HSE03+SOC predicts that tetragonal SnAuCu (I4/mmm) has a theoretical band gap of 0.0 eV.
HSE06 hybrid DFT gives hexagonal barium silicide (P6/mmm) a density of states within about 0.4 eV of the Fermi level of 0.435 states/eV per atom.